1. Sr5Bi3N in I4/mcm: r²SCAN+rVV10 average volume per atom 33 Å^3/atom
2. Y2ScPt in Pnma: DFT-r2SCAN mass density 6.72 g/cm^3, energy relative to the most stable decomposition products 53 meV/atom, cohesive energy of the solid 5.23 eV/atom, N(EF) 1.04 per eV per atom
3. Be₂Ge₂As₃P in C2, no. 5: r²SCAN+rVV10 formation energy per atom -0.3 eV/atom
4. PrIrBr in P3̄m1, no. 164: r²SCAN+D4 average volume per atom 29 Å^3/atom
5. Ag₂SnTe₂S in Cmc2₁, no. 36: DFT-r2SCAN mass density 5.70 g/cm^3, energy relative to the most stable decomposition products 40 meV/atom, cohesive energy of the solid 2.93 eV/atom
6. Nb₂S₃ in P2₁/m, no. 11: DFT-r2SCAN (remark: the magnetic order is undecided) maximum on-site magnetic moment 0.09 μB, net magnetization 0.02 T, abs(P(EF)) 34 %, lowest energy among non-FM spin configurations, referenced to FM 1 meV per magnetic atom
7. Th₂Ni₇ in R3̄m, no. 166: DFT-r2SCAN (remark: the magnetic order is undecided) maximum on-site magnetic moment 0.28 μB, net magnetization 0.06 T, abs(P(EF)) 42 %, lowest energy among non-FM spin configurations, referenced to FM 0.0 meV per magnetic atom
8. Hg₁₅Cd₁₆ZnO₃₂ in C2/m, no. 12: r²SCANh average volume per atom 16 Å^3/atom
9. (011̄2)-oriented Sc₂MnFe₃ surface in R3̄m, no. 166: DFT-r2SCAN surface energy γ 1.9 J m⁻²
10. Mo2TeSe3 in Cmce: r²SCAN+D4 formation energy per atom -0.6 eV/atom
11. Bi₂Ti₄O₁₁ in C2/m, no. 12, Ca atom occupying a Ti lattice site: r²SCAN, against HSE06's band edges acceptor transition level relative to the valence band maximum 0.91 eV, deepest defect energy level (above the VBM or below the CBM, whichever is closer) 0.91 eV
12. tetragonal Zn₂TiO₄, Zn-on-Ti antisite defect: r²SCAN, against HSE06's band edges acceptor transition level relative to the valence band maximum 1.11 eV, deepest defect energy level (above the VBM or below the CBM, whichever is closer) 1.44 eV
13. CdMoTeO6 in P-421m: r²SCAN+U+rVV10 energy per unit area required to peel a layer from the bulk 34.7 meV/Å^2, exfoliation energy without dispersion correction 16.33 meV/Å^2
14. (001)-oriented YSc₂AsTe₃ surface in P2₁/m, no. 11: DFT-r2SCAN (remark: on (001), O next to Y, H to Te and Y) dissociative adsorption barrier of gas-phase H₂O (r2SCAN) 0.14 eV
15. (114)-oriented TiPt₂Cu surface in I4/mmm, no. 139: r²SCAN+rVV10 surface energy γ 2.6 J m⁻²
16. ferroelectric LiTaO₃ in R3c, no. 161: r²SCAN+rVV10 mass density 7.53 g/cm^3, energy relative to the most stable decomposition products -38 meV/atom, cohesive energy of the solid 6.68 eV/atom [experimental value: density = 7.456 g/cm³ (single crystal, congruent composition)]
17. In₁₆Nb₁₅WO₄₈ in P1, no. 1: r²SCAN+rVV10 formation energy per atom -2.3 eV/atom
18. (100)-oriented Y₂TeSe₂ surface in Pnma, no. 62: r²SCAN+rVV10 ionization energy 5.6 eV
19. Sr8Ga8O19 in Cm, (010) surface: DFT-r2SCAN surface energy γ 1.5 J m⁻²
20. La4Pt3Te in P63/mmc: r²SCAN+rVV10 formation energy per atom -1.4 eV/atom
21. Cu2Mn3O8 in C2/m, (100) surface: RPBE DFT (RPBE) adsorption energy for H* -1.03 eV, CH₃ adsorption energy (RPBE) 0.32 eV, DFT-RPBE adsorption energy of atomic hydrogen minus that of CH₃ -1.35 eV
22. (112̄0)-oriented Ca₂RhZn₆ surface in R3̄m, no. 166: DFT-r2SCAN surface energy γ 0.9 J m⁻²
23. BaIn₂ in Imma, no. 74: r²SCAN+rVV10 average volume per atom 32 Å^3/atom
24. Re2C in P63/mmc: DFT-r2SCAN formation energy per atom -0.1 eV/atom